{"formula": "one Ta_N substitutional defect at 0.8 Å depth under the ε-TaN(101̄1) surface with N termination", "case": "Ta relaxes off the site", "xc": "RPBE on rescaled rev-vdW-DF2 geometries", "remark": "the same calculation in rev-vdW-DF2 missed its lab check on pure metals; reference state: metastable, as a structure with a displaced host atom lies over 1 eV lower", "segregation energy relative to the equivalent site 4.8 Å below the surface (negative if this site is favored) [eV]": -6.87}